DFT results

Crystal & Space group & Case & Method & Remark & Result \\
\hline
brannerite-type V$_{2}$ZnO$_{6}$ & - & - & DFT-r2SCAN & - & root-mean-square displacement of oxygen atoms along a at 298 K 0.097 Å; rms vibrational amplitude of O in the b direction at 298 K 0.093 Å; rms displacement of O along c at 298 K 0.095 Å \\
monoclinic InLaS$_{3}$ & #11 & at 300 K & r2SCAN+rVV10 & - & 50% thermal conductivity accumulation frequency 37 cm⁻¹; 90% thermal conductivity accumulation frequency 123 cm⁻¹ \\
trigonal ZnCa$_{3}$Ge$_{5}$O$_{14}$ & #150 & - & DFT-r2SCAN & - & one-dimensional rms displacement of Ca atoms at 298 K 0.096 Å; one-dimensional rms displacement of Zn atoms at 298 K 0.088 Å; one-dimensional rms displacement of Ge atoms at 298 K 0.080 Å; one-dimensional rms displacement of O atoms at 298 K 0.103 Å \\
SrSnTa2O7 & I-4m2 & holes & r2SCAN + SOC & The undoped crystal's own electrons and holes change the coefficient by 10 μV/K or more up to 10¹⁸ per cm³ at 600 K and up to 10¹⁹ at 900 K, and the second set's often at heavier doping and lower temperature too. Those values, of which some even have their sign reversed, hang on the gap, and on giving electrons and holes the same relaxation time. r2SCAN usually makes a gap too narrow. HSE06 gives these bands a gap of 1.33 eV & thermopower at 900 K for a doping level of 1e+18 cm⁻³ -74 μV/K; thermopower at 900 K for a doping level of 1e+19 cm⁻³ 385 μV/K; thermopower at 900 K for a doping level of 1e+20 cm⁻³ 244 μV/K; thermopower at 900 K for a doping level of 1e+21 cm⁻³ 64 μV/K \\